crystal & space group & case & functional & remark & result \\
\hline
clean GaAs(110) & - & reaction PH3(g) → PH2* + H* (dissociative adsorption; PH2 goes to the Ga atom and H to the Sb atom) at two bonded surface atoms (bare Ga and bare Sb), 1.35 nm² cell & rev-vdW-DF2//r2SCAN+rVV10 & not checked against measurements & adsorption energy of the reactant before it reacts (negative values mean binding) -0.64 eV; reaction energy relative to the separated reactants 0.17 eV \\
gaseous AlMe(SH) & - & name: methyl(sulfanyl)aluminium & binary-encounter-Bethe (BEB) theory on G0W0 levels//ωB97X-D3(BJ) & not checked against measurements & incident electron energy at maximum ionization cross section 58 eV \\
bare Co(0001) & - & Si atom (bonded to H and 3 N) of intact adsorbed SiH(NMe2)3, coverage 1.19 per nm² & r2SCAN ΔSCF on r2SCAN+rVV10 geometries & its lab check passed, but had no case like this; at best metastable, as a reacted form is lower & binding energy of the Si 2p3/2 photoemission line (zero at the Fermi level, calibrated using one measured line) 101.22 eV \\
Cu & Fm-3m & Ni-S pair (Ni on Cu's site and S on Cu's site), 108-site supercell, 3.66 Å apart, on lattice sites 3.57 Å apart, sharing 4 host neighbours & PBEsol on rescaled r2SCAN geometries & the same calculation in r2SCAN missed its lab check on indium's pairs in Cu and Ag & binding energy of the complex (positive if association is favoured) -0.023 eV \\
amorphous SiO2 with 4.1 OH per nm² & - & etch step (*O)3Si(OH) + HF(g) + H2O(g) → (*O)2SiF(OH) + *OH + H2O(g) (HF breaking the Si-O back bond, with H2O as the proton's relay), at a site where one Si atom starts bonded to O at 1.60, O at 1.63, O at 1.64, O at 1.64 Å, 1.45 nm² cell & RPBE//r2SCAN+rVV10 & not checked against measurements; one patch of a glass that a learned potential made; one site of one small amorphous model; the surface is metastable, as it has a lower form & E$_{coads}$ of both molecules before reaction (negative if bound) -0.78 eV; energy of the separated products relative to the separated reactants 0.35 eV; reaction energy from the separated reactants to the separated products, at the best site found -1.27 eV; reaction energy before product desorption, relative to the separated reactants -0.03 eV \\
a single W adatom on Pt(111) with a quarter monolayer of C & - & - & RPBE & not checked against measurements; the added element's arrangement is assumed & minimum activation energy for surface diffusion by hopping 1.347 eV \\
CH$_3$CH(CH$_3$)OH* → CH$_3$CH(CH$_2$)OH* + H* on Ir(111) with 1.9 hfac ligands per nm² preadsorbed & - & 1.61 nm² cell, hfac: hexafluoroacetylacetonate & harmonic transition-state theory on r2SCAN+rVV10//rev-vdW-DF2 & the same calculation in rev-vdW-DF2 missed its lab check on clean surfaces' barriers; may be too fast, as any rise to the separated fragments isn't counted & 200 °C forward rate constant, log10(k/s⁻¹) 7.9; 300 °C forward rate constant, log10(k/s⁻¹) 8.7; 400 °C forward rate constant, log10(k/s⁻¹) 9.4 \\
pristine C54 TiSi$_2$(001) & - & C atom (bonded to 2 H and O, and to Si of the surface) of intact adsorbed HCHO, adsorbate coverage of 0.64 per nm² & r2SCAN ΔSCF on r2SCAN+rVV10 geometries & its lab check passed, but had no case like this; the thin slab distorts; the surface is metastable, as it has a lower form & binding energy of the C 1s photoemission line (zero at the Fermi level, calibrated using one measured line) 285.62 eV \\
Se vacancy with added 2 F near the interface of amorphous Al2O3 on monolayer WSe2 & - & 1.6 Å from interface 1 in monolayer WSe$_2$ & r2SCAN+rVV10 & one site in one model; includes a wider rearrangement of the stack; the passivant doesn't stay bonded at the defect; not checked against measurements & passivation energy gain relative to 2 free F atoms (positive = bound), for charge -2 both with and without the added atoms 10.38 eV \\
O$_2$ on Ru(0001) with 4.9 preadsorbed C$_2$H$_5$ per nm² & - & simulation cell of 1.02 nm² in the surface plane & rev-vdW-DF2 & this method missed its lab check on clean surfaces; an adsorbed state may be short-lived; the layer has a lower arrangement that the search missed; the search may have missed a lower arrangement of the layer & surface binding energy of the adsorbate, E$_b$ (negative if bound) -1.18 eV \\
amorphous gallium-zinc oxide (1:2 Ga:Zn) & - & Ga atom (bonded to 4 O; 2.66 Å from the defect) at interstitial H (charge -1; as a hydroxyl; nearest metals Ga at 2.3 Å, Zn at 2.4 Å, Ga at 2.6 Å, Ga at 2.7 Å and Zn at 2.8 Å) & DFT (r2SCAN) & such values missed their lab check; a learned potential made the glass; it may ionize in a larger cell; metals trap two of the electrons, and in HSE06 such forms are almost never as stable as charge +1 & nuclear quadrupole coupling constant C_Q of ⁷¹Ga -20.1 MHz; EFG asymmetry parameter η 0.59 \\
aqueous cleavage of the Si-O bond of Si(OH)3-OB(OH)3⁻ (a cluster model of borosilicate glass) by H3PO4 with H3O⁺ & - & with 3 extra water molecules treated explicitly, 1 mol L⁻¹ preassembled etchant, via an associative pathway & ωB97M-V/SMD//B3LYP-D4 & this method missed its lab check; the change with temperature is unreliable & Gibbs energy of activation at 80 °C taken as the largest increase from the reactants or any preceding minimum 57.8 kJ/mol; common logarithm of the transition-state theory (TST) rate per bond per second with 1 molar pre-associated etchant at 80 °C 4.3; Gibbs energy of activation at 160 °C taken as the largest increase from the reactants or any preceding minimum 60.0 kJ/mol; common logarithm of the transition-state theory (TST) rate per bond per second with 1 molar pre-associated etchant at 160 °C 5.7 \\
Ta & Im$\bar{3}$m & sulfur interstitial (S$_{\mathrm{i}}$), ground-state configuration, S adjacent to 6 Ta, S$_2$ gas as the S reservoir & RPBE on rescaled r2SCAN geometries & not checked against measurements & solution energy without ZPE correction -0.49 eV; solution energy with zero-point vibrational energy (ZPVE) evaluated at the r2SCAN level -0.43 eV \\
monoclinic HfO$_2$ & P2$_1$/c & calcium-hydrogen pair (Ca$_{\mathrm{Hf}}$–H$_{\mathrm{i}}$), spin state with total moment 1 μB for defect charge -2 and 0 μB for defect charge -3, metastable form of the defect at charge -2 & DFT (r2SCAN) & one charge is never the lowest (negative U); the pair isn't bound at some charges; the host also self-traps holes; such energies were too low in their lab check & vertical emission energy for radiative capture of a hole by the defect in charge state -3 0.80 eV; E$_{opt}$ (vertical), hole photoionization to the valence band from charge -2 4.42 eV \\
SiMe3Cl adsorbed on GaAs(100)-(2×2), ending in As-S pairs & - & intact molecule, surface coverage 0.78 nm^-2 & RPBE-D3//r2SCAN+rVV10 & not checked against measurements & adsorption energy, negative when adsorption is favourable -0.56 eV \\
bare GaN(10$\bar{1}$0) & - & band of the symmetric Si-C stretch of CH3 bonded to Si (one mode per cell) at the reacting site after the step SiMe3(NMe2) → SiMe3* + NMe2*, lateral cell size 1.0 nm² & DFT (PBEsol) & the product may have lower forms & average length of the stretching bonds 1.895 Å \\
WCl$_5$ on Si-terminated tetragonal WSi$_2$(112) with 5.6 preadsorbed I atoms per nm² & - & simulation cell of 1.24 nm² in the surface plane & RPBE//rev-vdW-DF2 & the same calculation in rev-vdW-DF2 missed its lab check on clean surfaces; the surface itself rearranges; the layer rearranges into a higher form than its reference, and a lower one may exist; the layer has a lower arrangement that the search missed; may include a further rebuilding of the surface & surface binding energy of the adsorbate, E$_b$ (negative if bound) 1.38 eV \\
Si vacancy near the interface of a HfO$_2$/SiO$_2$ bilayer on Si$_{0.75}$Ge$_{0.25}$(001) strained to match Si & - & 4.5 Å into the Si$_{0.75}$Ge$_{0.25}$ from interface 4, the lower (001) face of Si$_{0.75}$Ge$_{0.25}$ against SiO$_2$, site bonded to 1 Ge + 3 Si & hybrid DFT (HSE06) & one site in one model; includes a wider rearrangement of the stack; not converged with the cell's size; this method missed its lab check & thermodynamic charge transition level ε(0/-1) referenced to the Si$_{0.75}$Ge$_{0.25}$ valence band maximum 0.34 eV; E$_C$ − E$_t$ (0/-1, Si$_{0.75}$Ge$_{0.25}$) 0.58 eV; (0/-1) charge transition level above the a-HfO$_2$ VBM 3.83 eV; separation between the amorphous HfO$_2$ conduction-band edge and the 0/-1 trap level, E$_C$ − E$_t$ 1.73 eV; (0/-1) charge transition level above the a-SiO$_2$ VBM 4.39 eV; separation between the amorphous SiO$_2$ conduction-band edge and the 0/-1 trap level, E$_C$ − E$_t$ 3.08 eV \\
gaseous SiCl3(NHtBu) & - & name: (tert-butylamino)trichlorosilane & binary-encounter-Bethe (BEB) theory on Hartree-Fock orbitals with an ωB97M-V threshold & this method missed its lab check & peak total electron-impact ionisation cross-section 23.5 Å² \\
RhAl & Pm-3m & Cd on Rh's site & DFT (r2SCAN) & - & QTAIM atomic charge q(Cd) -0.58 e; Cd site moment, m(Cd) 0 Bohr magnetons; defect relaxation volume 8.3 Å3; minimum Cd-Al distance 2.68 Å; minimum Cd-Rh distance 2.97 Å \\
amorphous In-Ga oxide (In:Ga = 2:1) & - & O atom (neighbours Ga at 1.91 Å (which has 5 O), In at 2.06 Å (6 O), In at 2.14 Å (6 O)), defect-free, quenched sample 7, 1 eV broadening, energy scale calibrated to ZnO's measured peak & r2SCAN with half a core hole & such values missed their lab check; a learned potential made the glass & photon energy at which the O K-edge absorption cross section first reaches 0.25 Mb 531.78 eV; spectral centroid E$_c$ of the oxygen K-edge absorption in the range 528 to 548 eV 538.73 eV; E$_{peak}$ (O K-edge XAS, peak 1 of 3) 533.8 eV; photon energy of O K-edge absorption peak 2 of 3 535.8 eV; energy of the 3rd of 3 peaks in the O K-edge XAS spectrum 540.1 eV \\
3C-SiC & - & silicon-site erbium (Er$_{\mathrm{Si}}$), charge-neutral, 1 unpaired spin & r2SCAN + T-matrix and Boltzmann transport & this method missed its lab check; leaves out scattering by the defect's spin or reorientation; may not be converged in the phonon mesh & κ$_{lat}$(300 K) at a defect concentration of 1×10¹⁷ cm⁻³ 500 W m⁻¹ K⁻¹; lattice component of the thermal conductivity at 300 K with 1 × 10¹⁸ defects per cm³ 472 W m⁻¹ K⁻¹; κ$_{lat}$(300 K) at a defect concentration of 1×10¹⁹ cm⁻³ 359 W m⁻¹ K⁻¹; lattice thermal conductivity κ$_L$ (300 K, 1e20 defects/cm³) 158 W m⁻¹ K⁻¹ \\
a shorted capacitor of polar (Pca21) Hf0.5Zr0.5O2 (001) between Au(111) electrodes & - & 8 cation planes thick, ordered alloy, fcc Au strained to fit the film, abrupt single-domain model, polarization counted from cubic fluorite, polarized from bottom to top, with one O moved from the film's outermost layer into the electrode at the bottom interface, one per 79 Å², neutral cell & LDA on r2SCAN+rVV10 geometries & the same calculation in r2SCAN+rVV10 missed its lab check; an electrode reconstructed; includes a change in the film far from the defect & reaction energy for oxygen transfer from the film into the electrode 3.08 eV \\
Co_5 cluster on the clean AlN(10$\bar{1}$0) surface & - & lowest total energy among the structures sampled, no cluster-surface reaction & r2SCAN+rVV10 & this method missed its lab check; the program warned about an electronic state & energy per atom to break the cluster up completely into isolated adatoms on the surface 0.83 eV; E_(N−1) + E$_1$ − E$_N$ (adsorbed clusters and isolated adatom) 1.34 eV; average binding energy per atom of the supported cluster, free-atom reference (positive = bound) 3.55 eV; E_3 + E_2 − E$_N$ (adsorbed clusters, N the total number of atoms) 1.22 eV \\
missing arsenic atom near the interface of In$_{0.5}$Ga$_{0.5}$P coherently grown on GaAs(001) & - & 4.9 Å into the GaAs from interface 1, site bonded to 4 Ga & hybrid DFT (HSE06) & one site in one model; this method missed its lab check; includes rebonding & configuration-coordinate difference ΔQ between the +1 and -1 charge states 16.4 amu^½ Å \\
Nb4N3 & I4/mmm & Ag migration by the vacancy mechanism, on Nb's site, paired with a vacancy of Nb & PBEsol on r2SCAN geometries & not checked against measurements & vacancy–solute binding energy, positive for attraction 0.32 eV \\
zinc oxide (ZnO) & - & silver-nitrogen pair (Ag$_{\mathrm{Zn}}$–N$_{\mathrm{O}}$), charge +3, spin 1/2, about Cs symmetry, nucleus: O with 1 N at 1.23 Å, 1.23 Å from the atom with the most spin & hybrid DFT (HSE06) & - & ¹⁷O hyperfine coupling (A$_{xx}$ + A$_{yy}$ + A$_{zz}$)/3 -33.0 MHz; electron–nuclear dipolar coupling constant T for ¹⁷O (A∥ = A$_{iso}$ + 2T) -41.6 MHz; oxygen-17 quadrupole coupling constant (QCC) -6.65 MHz; EFG asymmetry parameter η 0.36; Voronoi spin population of the atom 0.360 electrons; atomic s spin population ρ$_s$ (PAW sphere) 0.005 electrons \\
ordered AlSb$_{0.5}$As$_{0.5}$ & P$\bar{4}$m2 & antimony-site iodine (I$_{\mathrm{Sb}}$), ordered alloy, chemical potentials referenced to the elemental phases & hybrid DFT (HSE06) & not checked against measurements & formation energy with the Fermi level at midgap 1.15 eV; favored charge state for the Fermi level at the gap center 2 e; formation energy in the +2 charge state with the Fermi level at the valence band maximum -0.19 eV; formation energy in the 0 charge state with the Fermi level at the valence band maximum 2.09 eV \\
(110) surface of MgF$_2$ & - & ligand transfer F* + AlCl3 → Cl* + AlFCl2, which hands Cl to a top Mg atom (originally bonded to 5 F), lateral cell area of 1.58 nm² & HSE06-D3(BJ)//r2SCAN+rVV10 & not checked against measurements; the ligand ends on another atom & energy of the separated products relative to the separated reactants 0.07 eV \\
As1 B1 & F$\bar{4}$3m & (110)[1$\bar{1}$0] shear loading, all other σ$_{ij}$ = 0 & DFT (r2SCAN) & - & minimum B–As distance at maximum stress among atoms that are neighbors in the unstrained crystal 2.09 Å; longest B-As distance at maximum stress among pairs that are neighbours in the undeformed lattice 2.16 Å \\
monoclinic (P21/c) Hf0.5Zr0.5O2 with Sr on 6.25% of the cation sites and compensating vacancies on 3.12% of the O sites & - & clamped to the polar phase's (001) plane at +2% biaxial strain, in its own lowest orientation, one quasi-random Hf15Zr15Sr2O62 cell & DFT (r2SCAN) & not checked against measurements & shortest lattice parameter of the pseudocubic cell 5.159 Å; intermediate axis length of the pseudocubic unit cell 5.170 Å; longest pseudocubic lattice parameter 5.396 Å \\
one Cu adatom at the A step of Ag(111), the step with a square microfacet & - & - & r2SCAN+rVV10 & - & adatom energy at the step bottom relative to the terrace -0.648 eV \\